DFT results

Formula  Symmetry  System  Method  Remark  Mean relative bond-length change Δd/d_0 on relaxing the ideal bulk-truncated structure [%]  Maximum wire width measured from nucleus to nucleus [Å]
Cu2Al3  P-3m1  free-standing 0.74 nm diameter [10-10] nanowire, 21 atoms per repeat, as Al13Cu8  DFT-r2SCAN  partly reconstructed from the ideal cut  3.5  5.6
palladium monosilicide (PdSi)  #62  free-standing [100] nanowire (d = 0.73 nm), Pd₈Si₈ per period, 16 atoms in total  DFT-r2SCAN  partly reconstructed from the ideal cut  -1.7  6.5
Al3 Pd2  #164  free-standing [101̄0] nanowire (d = 0.64 nm), Al₉Pd₆ per period, 15 atoms in total  DFT-r2SCAN  partly reconstructed from the ideal cut  1.4  4.9
purple gold (AuAl₂)  #225  free-standing [110] nanowire (d = 0.57 nm), Al₄Au₂ per period, 6 atoms in total  DFT-r2SCAN  partly reconstructed from the ideal cut; magnetic here, unlike the bulk, perhaps spuriously  1.6  4.1
Ni2Al3  P-3m1  free-standing 0.84 nm diameter [0001] nanowire, 20 atoms per repeat, as Al12Ni8  DFT-r2SCAN  -  -1.2  6.8
ditantalum silicide (Ta₂Si)  #140  free-standing [001] nanowire (d = 0.85 nm), Ta₁₂Si₆ per period, 18 atoms in total  DFT-r2SCAN  magnetic here, unlike the bulk, perhaps spuriously  -1.2  7.3